With DFT-r2SCAN, we obtain for bismuth trioxide (Bi$_{2}$O$_{3}$) (Pnma, no. 62) a formation energy of -1.25 eV atom⁻¹. Experiment gives Bi2O3 (P21/c) a formation enthalpy of -573.9 kJ/mol.
With r2SCAN+rVV10, we obtain for ordered Sn$_{0.8}$Si$_{0.2}$O$_{2}$ (P2$_{1}$, no. 4) a formation energy of -2.13 eV atom⁻¹.